Calculated properties

ωB97X-D3(BJ) predicts that the transition state of the gas-phase oxidative addition Rh(C2H4)Cp + HF → RhH(C2H4)CpF (on the singlet potential energy surface) has a bond-breaking F···H distance of 1.35 angstrom, an order of the breaking fluorine-hydrogen bond from Mayer analysis of 0.32, a length of the developing rhodium–fluorine bond of 2.10 angstrom, a Mayer bond order of the developing rhodium–fluorine bond of 0.36, a length of the developing rhodium–hydrogen bond of 1.58 angstrom and a Mayer bond order of the developing rhodium–hydrogen bond of 0.58.